Calculated properties

formula, system, theory, remark, result
non-crystalline SiO2 with 4.1 surface OH groups per square nanometer, "MoCl5 adsorbed on a full inhibitor layer of phenol (bound by phenol + OH* → C6H5O* + H2O; 4.1 per nm²), 1.45 nm² periodic slab model", r2SCAN+rVV10, one patch of a glass that a learned potential made; the slab has a lower form, "shortest Cl–H distance between the molecule and an inhibitor (Cl in the molecule, H in the inhibitor) 2.77 Å; precursor Mo height above the top non-hydrogen atom of the undisturbed layer 0.4 Å; net Bader charge on the adsorbed molecule -0.17 e"
bare tungsten(110), "Si2Cl6 adsorbed on a full inhibitor layer of butanethiol (bound by BuSH → C4H9S* + ½ H2; 6.1 per nm²), 1.48 nm² periodic slab model", r2SCAN+rVV10, -, "shortest Cl–H distance between the molecule and an inhibitor (Cl in the molecule, H in the inhibitor) 2.91 Å; precursor Si height above the top non-hydrogen atom of the undisturbed layer 3.8 Å; net Bader charge on the adsorbed molecule 0.00 e"
wurtzite ZnO(0001) surface hydroxylated with 5.6 OH/nm² at bridging sites, "MoO2Cl2 adsorbed on a full inhibitor layer of (dimethylamino)trimethylsilane (bound by SiMe3(NMe2) + H* → SiC3H9* + C2H7N; 2.8 per nm²), 1.44 nm² periodic slab model", r2SCAN+rVV10, the polar slab has an unscreened field, "shortest Cl–H distance between the molecule and an inhibitor (Cl in the molecule, H in the inhibitor) 3.01 Å; precursor Mo height above the top non-hydrogen atom of the undisturbed layer 3.2 Å; net Bader charge on the adsorbed molecule -0.01 e"
Mo(110) with a (2×1) overlayer of 0.5 ML O in threefold hollow sites, "MoCl5 adsorbed on a full inhibitor layer of butanethiol (bound by BuSH → C4H9S* + ½ H2; 5.0 per nm²), less one molecule per cell,, 1.82 nm² periodic slab model", r2SCAN+rVV10, "the adsorbed precursor is ionized, so this holds only at about one per cell; the reference layer relaxed to a lower form", "shortest Cl–H distance between the molecule and an inhibitor (Cl in the molecule, H in the inhibitor) 2.61 Å; precursor Mo height above the top non-hydrogen atom of the undisturbed layer 0.5 Å; net Bader charge on the adsorbed molecule -0.77 e"
amorphous Al2O3 slab terminated by 7.2 F per nm², "MoCl5 adsorbed on a full inhibitor layer of aniline (bound by aniline → aniline*; 0.9 per nm²), 1.11 nm² periodic slab model", r2SCAN+rVV10, one patch of a glass that a learned potential made; the slab has a lower form, "shortest Cl–H distance between the molecule and an inhibitor (Cl in the molecule, H in the inhibitor) 2.47 Å; shortest distance from the molecule's Mo to the surface's F 2.20 Å; precursor Mo height above the top non-hydrogen atom of the undisturbed layer 0.5 Å; net Bader charge on the adsorbed molecule -0.04 e"
bare platinum(111), "HfCl4 adsorbed on a full inhibitor layer of butylphosphonic acid (bound by BuPO3H2 → PC4H10O3* + ½ H2; 4.8 per nm²), less one molecule per cell,, 1.67 nm² periodic slab model", r2SCAN+rVV10, the reference layer relaxed to a lower form, "shortest Cl–H distance between the molecule and an inhibitor (Cl in the molecule, H in the inhibitor) 2.14 Å; shortest Hf–O distance between the molecule and an inhibitor (Hf in the molecule, O in the inhibitor) 2.00 Å; precursor Hf height above the top non-hydrogen atom of the undisturbed layer -1.3 Å; net Bader charge on the adsorbed molecule -0.17 e"